r²SCAN gives B2 Mg2 O12 W1 Zr2 (C2) a formation energy of -2.98 eV per atom.
r²SCAN gives Ba2Gd2O5 (P4mm) a formation energy of -3.21 eV per atom.
r2SCAN+rVV10 gives Bi3 Ni4 (Cmcm) a formation energy of 0.09 eV per atom.
HSE predicts that Cs2SnTe3 (C2/m) has a formation energy of -0.84 eV per atom.
r²SCAN predicts that Ni2 Rh1 Y6 (Immm) has a formation energy of -0.36 eV per atom.
r2SCAN+U predicts that Ba1 Fe1 La1 O4 (I4mm) has a formation energy of -2.85 eV per atom.
r²SCAN predicts that N5 Sc3 Zr2 (I4/mmm) has a formation energy of -2.13 eV per atom.
r2SCAN+rVV10 gives sodium tin tribromide (R3c) a formation energy of -1.19 eV per atom.